{"compound": "TlGaSeTe", "space_group": "R3m, No. 160", "method": "rVV10", "volume [Å³/atom]": 31.8}
{"compound": "BaZn2As2", "space_group": "P-3m1", "system": "+2% biaxial strain in the (0001) plane, other dimensions held", "method": "TPSSh", "calculated smallest direct gap [eV]": 0.765, "median energy of the optical transitions [eV]": 3.800}
{"compound": "tungsten triselenide (WSe3)", "space_group": "P4/mbm, No. 127", "method": "LDA", "calculated band gap [eV]": 0.15}
{"compound": "MgCdGe", "space_group": "F-43m, No. 216", "method": "PBEsol", "longitudinal speed of sound in a polycrystal [km/s]": 3.967, "transverse speed of sound in a polycrystal [km/s]": 2.044, "elastic Debye temperature [K]": 244.2}
{"compound": "CuFeBr2I2", "space_group": "P1, No. 1", "system": "-1% (001) biaxial strain", "method": "HSE06", "hole mass (harmonic mean over directions) [m_e]": 2.118, "largest spin moment on one atom [μB]": 3.929, "energy relative to the unstrained cell [meV/atom]": 0.127, "mean in-plane stress, positive in tension [GPa]": -0.057}
{"compound": "Ta3Rh5", "space_group": "Cmmm, No. 65", "method": "PBEsol", "density of states within about 0.2 eV of the Fermi level [states/eV per atom]": 0.843}
{"compound": "Mg2CoZn3", "space_group": "R-3m", "system": "+1.2% shear strain between [11-20] and [1-100]", "method": "MACE-MPA-0 (machine-learned potential)", "energy relative to the unstrained cell [meV/atom]": 0.281, "shear stress [GPa]": 0.486}
{"compound": "ScPt2Au", "space_group": "P4/mmm, No. 123", "method": "PET-OMAD-S (machine-learned potential)", "elastic constant C44 [GPa]": 99.03, "Poisson's ratio (Hill average)": 0.304, "longitudinal speed of sound in a polycrystal [km/s]": 4.240, "transverse speed of sound in a polycrystal [km/s]": 2.250, "elastic Debye temperature [K]": 297.1}
{"compound": "CaRh2S6", "space_group": "P-31m", "method": "r2SCAN-L", "remark": "doubtful: it includes the strain energy of another functional's geometry", "formation energy [eV/atom]": -0.65}
{"compound": "Fe4Pt3Pd", "space_group": "Pmmm, No. 47", "method": "AM05", "density of states within about 0.2 eV of the Fermi level [states/eV per atom]": 0.716, "spin polarisation near the Fermi level [%]": -46.29, "largest spin moment on one atom [μB]": 2.959}
{"compound": "NaAuS2", "space_group": "C2/m, No. 12", "system": "in the NaAuSe2 lattice", "method": "PBEsol", "density of states within about 0.2 eV of the Fermi level [states/eV per atom]": 0.097}
{"compound": "Ni5CuAl4", "space_group": "P4/mmm, No. 123", "method": "r2SCAN", "density [g/cm³]": 6.688, "mean distance to the nearest neighbour [Å]": 2.459, "lattice constant a [Å]": 2.871, "lattice constant c [Å]": 14.01, "mean distance from the Al site to its first shell of neighbours [Å]": 2.572}
{"compound": "Ni9Al2Si", "space_group": "P4/mmm, No. 123", "system": "pressure: 4.5 GPa", "method": "r2SCAN", "lattice constant a [Å]": 3.481, "lattice constant c [Å]": 10.44, "density [g/cm³]": 8.014, "mean distance to the nearest neighbour [Å]": 2.440, "shortest distance from Al to its first shell of neighbours [Å]": 2.462, "longest distance from Al to its first shell of neighbours [Å]": 2.494}
{"compound": "C6Cl2N2S4", "space_group": "P21/c", "system": "+2.4% biaxial strain in the (001) plane", "method": "HLE16", "calculated smallest direct gap [eV]": 1.185}
{"compound": "AuNi2Sn3", "space_group": "P6_3/mmc, No. 194", "method": "MS1", "density of states within about 0.4 eV of the Fermi level [states/eV per atom]": 0.424}
{"compound": "MgCu4In", "space_group": "F-43m, No. 216", "method": "r2SCAN-L", "calculated band gap [eV]": 0.00}
{"compound": "tricopper silicide (Cu3Si)", "space_group": "Fm-3m, No. 225", "method": "HSE06", "volume [Å³/atom]": 12.1}
{"compound": "SnZrS2Se2", "system": "sheet, on the lattice of SnGeS2Se2", "method": "LDA", "density of states within about 0.2 eV of the Fermi level [states/eV per atom]": 0.163}
{"compound": "SnTaMoS6", "space_group": "P3m1, No. 156", "system": "pressure: 3 GPa", "method": "HSE06", "calculated band gap [eV]": 0.00}
{"compound": "C18H10Cl2O2S2", "space_group": "P-1", "system": "+1.5% uniaxial strain along [100]", "method": "r2SCAN", "electron effective mass [m_e]": 5.15}
{"compound": "FeCo2Sn", "space_group": "P4/mmm, No. 123", "system": "+0.8% (001) biaxial strain", "method": "PBEsol", "lattice constant a [Å]": 4.091, "lattice constant c [Å]": 3.089, "density [g/cm³]": 9.394, "mean distance to the nearest neighbour [Å]": 2.563, "shortest distance from Fe to its first shell of neighbours [Å]": 2.563, "longest distance from Fe to its first shell of neighbours [Å]": 3.089}
{"compound": "La2Ir3InSi4", "space_group": "P-4m2, No. 115", "system": "pressure: 1.5 GPa", "method": "BEEF-vdW", "volume [Å³/atom]": 18.8}
{"compound": "LuBiO4", "space_group": "P2_1/c, No. 14", "method": "PBEsol", "volume [Å³/atom]": 12.9}
{"compound": "Mo2CoGe", "space_group": "F-43m, No. 216", "method": "SevenNet-0 (machine-learned potential)", "volume [Å³/atom]": 14.5}